Simulation summary

At the r²SCAN level, the (100) surface of SnGe2O6 (C2/c) (ending in O over O and Ge, from the bulk band edges) shows an E_vac − E_CBM of 4.99 eV.